Computed values

compound & case & method & remark & core-level Mo 3d5/2 binding energy (from the Fermi level, calibrated to one measured line) [eV] & core-level Mo 3d5/2 binding-energy shift (relative to the substrate's own line) [eV] \\
\hline
adsorbate-free Mo (110) facet & surface Mo atom (bonded to 10 Mo, and to Cl of the adsorbate; level with the adsorbate-free surface's top heavy atom; one of 4 alike) beside reacted AlCl3 (split into AlCl (on Mo) and 2 × Cl (on Mo)), adsorbed at a surface density of 0.89 × 10¹⁴ per cm² & PBEsol ΔSCF on r²SCAN+rVV10 geometries & its lab check passed, but had no case like this; other products may be lower & 227.73 & -0.16 \\